DFT results

* bare hexagonal La2O3(0001), ordered monolayer of the amine C4H11N (R-NH2 → RNH2*, R = butyl), 2.99 molecules per nm², 2 per cell: r2SCAN+rVV10 on rev-vdW-DF2 geometries (remark: this kind of calculation missed its lab check; such changes were mostly too negative) work function shift relative to the uncoated surface, from the vacuum potential step in the absence of band bending -1.15 eV
* bare Pt(111), ordered monolayer of the phosphonic acid C10H6F17O3P (R-PO(OH)2 → RPO3* + H2, R = 1H,1H,2H,2H-perfluorodecyl), 2.5 molecules per nm², 1 per cell: r2SCAN+rVV10 on rev-vdW-DF2 geometries (remark: this kind of calculation missed its lab check; such changes were mostly too negative) Φ_coated − Φ_uncoated 0.48 eV
* clean rutile GeO2 (110) surface, ordered monolayer of the amine C10H6F17N (R-NH2 → RNH2*, R = 1H,1H,2H,2H-perfluorodecyl), 2.8 molecules per nm², 1 per cell: BEEF-vdW on rev-vdW-DF2 geometries (remark: this kind of calculation missed its lab check; sensitive to the slab's thickness; such changes were mostly too negative) work function shift relative to the uncoated surface, from the vacuum potential step in the absence of band bending -1.37 eV
* pristine Cu(100), ordered monolayer of the carboxylic acid C12H22O2 (R-COOH → RCOO* + ½ H2, R = undec-10-enyl), 5.26 molecules per nm², 2 per cell: rev-vdW-DF2 (remark: this kind of calculation missed its lab check; such changes were mostly too negative) Φ_coated − Φ_uncoated -0.57 eV
* pristine Rh(111), ordered monolayer of the alcohol C18H38O (R-OH → RO* + ½ H2, R = octadecyl), 4.6 molecules per nm², 2 per cell: BEEF-vdW on rev-vdW-DF2 geometries (remark: this kind of calculation missed its lab check; such changes were mostly too negative) Φ_coated − Φ_uncoated -1.27 eV
* unfunctionalized NiAl(110), ordered monolayer of the carboxylic acid C7HF5O2 (R-COOH → RCOO* + ½ H2, R = pentafluorophenyl), 4.33 molecules per nm², 2 per cell: BEEF-vdW on rev-vdW-DF2 geometries (remark: this kind of calculation missed its lab check; such changes were mostly too negative) Φ_coated − Φ_uncoated -0.03 eV
* clean rutile TiO2 (110) surface, ordered monolayer of the amine C18H39N (R-NH2 → RNH2*, R = octadecyl), 5.23 molecules per nm², 2 per cell: BEEF-vdW on rev-vdW-DF2 geometries (remark: this kind of calculation missed its lab check; sensitive to the slab's thickness; such changes were mostly too negative; not every molecule is bonded to the surface) work function shift relative to the uncoated surface, from the vacuum potential step in the absence of band bending -1.62 eV
* bare monoclinic HfO2(001), ordered monolayer of the alcohol C10H5F17O (R-OH → RO* + H*, R = 1H,1H,2H,2H-perfluorodecyl, H* on a surface anion), 3.79 molecules per nm², 1 per cell: rev-vdW-DF2 (remark: this kind of calculation missed its lab check; such changes were mostly too negative; the surface may rebuild to a lower form) work function shift relative to the uncoated surface, from the vacuum potential step in the absence of band bending 0.51 eV
* pristine Pd(111), ordered monolayer of the thiol C12H26S (R-SH → RS* + ½ H2, R = dodecyl), 5.09 molecules per nm², 1 per cell: rev-vdW-DF2 (remark: this kind of calculation missed its lab check; r2SCAN+rVV10's magnetism here may be an artefact; such changes were mostly too negative) Φ_coated − Φ_uncoated -1.95 eV
* pristine Au(111), ordered monolayer of the alkyne C8H6 (R-C≡CH → RCC* + ½ H2, R = phenyl), 3.92 molecules per nm², 2 per cell: rev-vdW-DF2 (remark: this kind of calculation missed its lab check; such changes were mostly too negative; without the herringbone reconstruction) Φ_coated − Φ_uncoated -1.80 eV
* unfunctionalized MgO(100), ordered monolayer of the sulfonic acid C8H18O3S (R-SO3H → RSO3* + H*, R = octyl, H* on a surface anion), 3.25 molecules per nm², 2 per cell: BEEF-vdW on rev-vdW-DF2 geometries (remark: this kind of calculation missed its lab check; such changes were mostly too negative) work function shift relative to the uncoated surface, from the vacuum potential step in the absence of band bending 0.98 eV
* bare WC(0001), ending in W, ordered monolayer of the thiol C8H18S (R-SH → RS* + ½ H2, R = octyl), 4.55 molecules per nm², 1 per cell: optB88-vdW on rev-vdW-DF2 geometries (remark: this kind of calculation missed its lab check; such changes were mostly too negative; noisy by about 0.05 eV) Φ_coated − Φ_uncoated -2.23 eV
* pristine Ag(111), ordered monolayer of the alcohol C12H26O (R-OH → RO* + ½ H2, R = dodecyl), 4.63 molecules per nm², 1 per cell: optB88-vdW on rev-vdW-DF2 geometries (remark: this kind of calculation missed its lab check; such changes were mostly too negative; noisy by about 0.05 eV) Φ_coated − Φ_uncoated -0.86 eV
* bare Al(111), ordered monolayer of the alcohol C12H26O (R-OH → RO* + ½ H2, R = dodecyl), 4.15 molecules per nm², 2 per cell: r2SCAN+rVV10 on rev-vdW-DF2 geometries (remark: this kind of calculation missed its lab check; such changes were mostly too negative; a thicker slab binds a little more weakly) Φ_coated − Φ_uncoated -0.88 eV
* bare RuO2(110), ordered monolayer of the thiol C12H26S (R-SH → RS* + H*, R = dodecyl, H* on a surface anion), 3.4 molecules per nm², 2 per cell: rev-vdW-DF2 (remark: this kind of calculation missed its lab check; r2SCAN+rVV10's magnetism here may be an artefact; such changes were mostly too negative; without spin, though the layer may be magnetic) Φ_coated − Φ_uncoated -0.89 eV
* pristine Ti(0001), ordered monolayer of the amine C12H27N (R-NH2 → RNH2*, R = dodecyl), 4.49 molecules per nm², 1 per cell: BEEF-vdW on rev-vdW-DF2 geometries (remark: this kind of calculation missed its lab check; r2SCAN+rVV10's magnetism here may be an artefact; such changes were mostly too negative; without spin, though the layer may be magnetic) Φ_coated − Φ_uncoated -2.61 eV
* bare tetragonal SrTiO3(001), SrO-ended, ordered monolayer of the thiol C18H38S (R-SH → RS* + H*, R = octadecyl, H* on a surface anion), 3.3 molecules per nm², 1 per cell: optB88-vdW on rev-vdW-DF2 geometries (remark: this kind of calculation missed its lab check; such changes were mostly too negative) work function shift relative to the uncoated surface, from the vacuum potential step in the absence of band bending 2.44 eV
* pristine Nb(110), ordered monolayer of the phosphonic acid C8H19O3P (R-PO(OH)2 → RPO3H* + ½ H2, R = octyl), 4.34 molecules per nm², 1 per cell: BEEF-vdW on rev-vdW-DF2 geometries (remark: this kind of calculation missed its lab check; such changes were mostly too negative) Φ_coated − Φ_uncoated -2.23 eV
* unfunctionalized ZrN(100), ordered monolayer of the amine C4H11N (R-NH2 → RNH2*, R = butyl), 4.77 molecules per nm², 1 per cell: BEEF-vdW on rev-vdW-DF2 geometries (remark: this kind of calculation missed its lab check; such changes were mostly too negative; its size may be too small, as electrons can leak through the layer) Φ_coated − Φ_uncoated -0.62 eV
* pristine W(110), ordered monolayer of the phosphonic acid C18H39O3P (R-PO(OH)2 → RPO3H* + ½ H2, R = octadecyl), 4.72 molecules per nm², 1 per cell: optB88-vdW on rev-vdW-DF2 geometries (remark: this kind of calculation missed its lab check; such changes were mostly too negative; noisy by about 0.05 eV) Φ_coated − Φ_uncoated -3.13 eV
* β-Si3N4(0001) with 6.0 OH and 6.0 NH per nm², ordered monolayer of the silanetriol C6H7F9O3Si (O-H* + R-Si(OH)3 → O-Si(OH)2R* + H2O, R = 1H,1H,2H,2H-perfluorohexyl), 2 molecules per nm², 1 per cell: optB88-vdW on rev-vdW-DF2 geometries (remark: this kind of calculation missed its lab check; such changes were mostly too negative; the silanes aren't cross-linked) work function shift relative to the uncoated surface, from the vacuum potential step in the absence of band bending -1.41 eV
* pristine Ru(0001), ordered monolayer of the phosphonic acid C10H6F17O3P (R-PO(OH)2 → RPO3H* + ½ H2, R = 1H,1H,2H,2H-perfluorodecyl), 2.65 molecules per nm², 1 per cell: rev-vdW-DF2 (remark: this kind of calculation missed its lab check; such changes were mostly too negative) Φ_coated − Φ_uncoated -1.40 eV
* pristine Co(0001), ordered monolayer of the carboxylic acid C13H23F3O2 (R-COOH → RCOO* + ½ H2, R = 12,12,12-trifluorododecyl), 4.76 molecules per nm², 1 per cell: r2SCAN+rVV10 on rev-vdW-DF2 geometries (remark: this kind of calculation missed its lab check; such changes were mostly too negative) Φ_coated − Φ_uncoated -0.05 eV
* H-terminated Si(110) (one H per surface Si atom), ordered monolayer of the alkene C20H40 (Si-H* + R-CH=CH2 → Si-CH2CH2R*, R = octadecyl), 4.79 molecules per nm², 2 per cell: BEEF-vdW on rev-vdW-DF2 geometries (remark: this kind of calculation missed its lab check; such changes were mostly too negative) work function shift relative to the uncoated surface, from the vacuum potential step in the absence of band bending -0.71 eV